Computed values

Ag2HgGeTeSSe2 [P1]
functional: r²SCANh
remark: doubtful: it includes the strain energy of another functional's geometry
alloy formation enthalpy from the C2 parent compounds Ag2HgGeS2Se2 and Ag2HgGeTe2Se2: 6.522 meV atom⁻¹